Simulation summary

| formula | space group | system | method | remark | result |
|---|---|---|---|---|---|
| sinoite (Si2N2O) | - | B_Si defect, charge +1, spin 1, about C1 symmetry, nucleus: O with 2 Si at 1.61 to 1.65 Å, 2.68 Å from the atom with the most spin | PBEsol on HSE06 geometries | - | ¹⁷O Fermi contact term -4.48 MHz; anisotropic ¹⁷O hyperfine coupling constant b (A∥ = a + 2b) -2.84 MHz; e²qQ/h for ¹⁷O -4.80 MHz; Voronoi atomic spin population ρ 0.034 electrons |
| monoclinic Ga2O3 | - | Vac_O defect, charge +1, spin 1/2, on the O site with 3 Ga at a mean 1.91 Å, about Cs symmetry, nucleus: O with 4 Ga at 1.87 to 2.07 Å, 1.87 Å from the atom with the most spin | HSE06 | this charge is never the stable one | ¹⁷O Fermi contact term -31.2 MHz; anisotropic ¹⁷O hyperfine coupling constant b (A∥ = a + 2b) -6.05 MHz; e²qQ/h for ¹⁷O -2.63 MHz; ηQ 0.05; Voronoi atomic spin population ρ 0.036 electrons; l = 0 projected spin population in the atom's PAW sphere 0.004 electrons |
| wurtzite ZnO | - | Mn_Zn defect, charge +1, spin 2, about Cs symmetry, nucleus: O with 1 Mn at 1.89 Å and 3 Zn at 2.00 to 2.06 Å, 1.89 Å from the atom with the most spin, mean of 2 alike | HSE06 | - | ¹⁷O Fermi contact term -6.37 MHz; anisotropic ¹⁷O hyperfine coupling constant b (A∥ = a + 2b) 3.13 MHz; e²qQ/h for ¹⁷O -1.81 MHz; ηQ 0.10; Voronoi atomic spin population ρ 0.051 electrons; l = 0 projected spin population in the atom's PAW sphere 0.003 electrons |
| alpha-quartz SiO2 | P3221 | interstitial Fe, charge +2, spin 2, about C1 symmetry, nucleus: O with 2 Si at 1.64 to 1.68 Å and 1 Fe at 2.31 Å, 2.31 Å from the atom with the most spin | PBEsol on HSE06 geometries | - | ¹⁷O Fermi contact term -9.88 MHz; anisotropic ¹⁷O hyperfine coupling constant b (A∥ = a + 2b) -1.96 MHz; Voronoi atomic spin population ρ 0.039 electrons |
| monoclinic HfO2 | P21/c | P on Hf's site, charge 0, spin 1/2, about C1 symmetry, nucleus: O with 3 Hf at 2.08 to 2.14 Å, 2.8 Å from the atom with the most spin | DD-PBE0 on HSE06 geometries | this charge is never the stable one | ¹⁷O Fermi contact term -25.0 MHz; anisotropic ¹⁷O hyperfine coupling constant b (A∥ = a + 2b) -6.76 MHz; e²qQ/h for ¹⁷O 0.69 MHz; Voronoi atomic spin population ρ 0.047 electrons |
| rock-salt MgO | - | C_O defect, charge +2, spin 1, about C2v symmetry, nucleus: O with 6 Mg at 2.09 to 2.16 Å, 2.78 Å from the atom with the most spin, mean of 4 alike | PBEsol on HSE06 geometries | this charge is never the stable one | ¹⁷O Fermi contact term -1.81 MHz; anisotropic ¹⁷O hyperfine coupling constant b (A∥ = a + 2b) -2.67 MHz; Voronoi atomic spin population ρ 0.032 electrons |
| alpha-Al2O3 | R-3c | La_Al defect, charge +1, spin 1/2, about C1 symmetry, nucleus: O with 4 Al at 1.86 to 1.98 Å, 2.59 Å from the atom with the most spin | r2SCAN on HSE06 geometries | in a test radical the isotropic part was over 25% off the all-electron value | ¹⁷O Fermi contact term -4.33 MHz; anisotropic ¹⁷O hyperfine coupling constant b (A∥ = a + 2b) -5.55 MHz |
| rutile TiO2 | P42/mnm | interstitial H next to interstitial H, charge 0, spin 1, about C1 symmetry, nucleus: O with 3 Ti at 1.89 to 2.04 Å and 1 H at 2.02 Å, 5.73 Å from the atom with the most spin | DD-PBE0 on HSE06 geometries | - | ¹⁷O Fermi contact term 2.59 MHz; anisotropic ¹⁷O hyperfine coupling constant b (A∥ = a + 2b) -1.26 MHz; e²qQ/h for ¹⁷O -1.16 MHz; Voronoi atomic spin population ρ 0.012 electrons |
| A-type La2O3 | - | Vac_La defect, charge 0, spin 1/2, about C1 symmetry, nucleus: O with 4 La at 2.37 to 2.49 Å, 3.76 Å from the atom with the most spin | r2SCAN on HSE06 geometries | a lower, rearranged state exists; the state is in doubt; in a test radical the isotropic part was over 25% off the all-electron value | ¹⁷O Fermi contact term -3.82 MHz; anisotropic ¹⁷O hyperfine coupling constant b (A∥ = a + 2b) -3.46 MHz |
| bixbyite In2O3 | Ia-3 | S on O's site, charge +3, spin 1/2, about C1 symmetry, nucleus: O with 4 In at 2.20 to 2.26 Å, 2.78 Å from the atom with the most spin | HSE06 | this charge is never the stable one | ¹⁷O Fermi contact term -19.9 MHz; anisotropic ¹⁷O hyperfine coupling constant b (A∥ = a + 2b) -21.5 MHz; e²qQ/h for ¹⁷O -2.00 MHz; ηQ 0.17; Voronoi atomic spin population ρ 0.129 electrons; l = 0 projected spin population in the atom's PAW sphere 0.003 electrons |
| bixbyite Y2O3 | - | Vac_O defect, charge +1, spin 1/2, about C1 symmetry, nucleus: O with 4 Y at 2.17 to 2.35 Å, 6.23 Å from the atom with the most spin | DD-PBE0 on HSE06 geometries | - | ¹⁷O Fermi contact term -7.92 MHz; anisotropic ¹⁷O hyperfine coupling constant b (A∥ = a + 2b) -1.31 MHz; e²qQ/h for ¹⁷O -0.81 MHz; Voronoi atomic spin population ρ 0.009 electrons |
| InGaZnO4 (indium gallium zinc oxide) | P2/m | O_i defect, Ga and Zn ordered in rows, charge +1, spin 1/2, about Cs symmetry, nucleus: O with 1 O at 1.31 Å and 2 In at 2.27 Å, part of the defect, 1.31 Å from the atom with the most spin | HSE06 | the state is in doubt | ¹⁷O Fermi contact term -34.3 MHz; anisotropic ¹⁷O hyperfine coupling constant b (A∥ = a + 2b) -77.0 MHz; e²qQ/h for ¹⁷O 16.0 MHz; ηQ 0.76; Voronoi atomic spin population ρ 0.424 electrons; l = 0 projected spin population in the atom's PAW sphere 0.007 electrons |
| ordered Hf0.5Zr0.5O2 | Pc | Si_Hf defect, polar orthorhombic phase, Hf and Zr in alternate (001) planes, charge -1, spin 1/2, about C1 symmetry, nucleus: O with 1 Si at 1.67 Å, 1 Hf at 2.17 Å and 1 Zr at 2.24 Å, 1.67 Å from the atom with the most spin | r2SCAN on HSE06 geometries | in a test radical the isotropic part was over 25% off the all-electron value | ¹⁷O Fermi contact term -68.0 MHz; anisotropic ¹⁷O hyperfine coupling constant b (A∥ = a + 2b) -10.5 MHz |
| monoclinic ZrO2 | P21/c | Fe_Zr defect, charge -1, spin 5/2, about C1 symmetry, nucleus: O with 3 Zr at 2.12 to 2.20 Å and 1 Fe at 2.34 Å, 2.34 Å from the atom with the most spin | DD-PBE0 on HSE06 geometries | - | ¹⁷O Fermi contact term -6.22 MHz; anisotropic ¹⁷O hyperfine coupling constant b (A∥ = a + 2b) -1.77 MHz; e²qQ/h for ¹⁷O -1.13 MHz; Voronoi atomic spin population ρ 0.043 electrons |
| tetragonal GeO2 | - | nearest-neighbor N_O–Vac_O pair, charge +2, spin 1/2, about C2v symmetry, nucleus: O with 3 Ge at 1.76 to 1.90 Å, 2.99 Å from the atom with the most spin, mean of 2 alike | PBEsol on HSE06 geometries | - | ¹⁷O Fermi contact term 0.76 MHz; anisotropic ¹⁷O hyperfine coupling constant b (A∥ = a + 2b) -0.03 MHz; e²qQ/h for ¹⁷O 7.52 MHz; Voronoi atomic spin population ρ -0.001 electrons |
| HfSiO4 | I41/amd | P on Si's site, charge 0, spin 1/2, about C2 symmetry, nucleus: O with 1 Si at 1.63 Å and 2 Hf at 2.12 to 2.26 Å, 3.31 Å from the atom with the most spin, mean of 2 alike | DD-PBE0 on HSE06 geometries | this charge is never the stable one | ¹⁷O Fermi contact term -6.70 MHz; anisotropic ¹⁷O hyperfine coupling constant b (A∥ = a + 2b) -1.00 MHz; e²qQ/h for ¹⁷O -2.71 MHz; Voronoi atomic spin population ρ 0.015 electrons |
| 4H-SiC | P63mc | interstitial O next to interstitial O, 4H polytype, charge -1, spin 1/2, about C1 symmetry, nucleus: O with 1 C at 1.42 Å and 2 Si at 1.63 to 2.10 Å, part of the defect, 3.0 Å from the atom with the most spin | HSE06 | this charge is never the stable one | ¹⁷O Fermi contact term 1.62 MHz; anisotropic ¹⁷O hyperfine coupling constant b (A∥ = a + 2b) -0.40 MHz; e²qQ/h for ¹⁷O -7.78 MHz; ηQ 0.30; Voronoi atomic spin population ρ 0.000 electrons |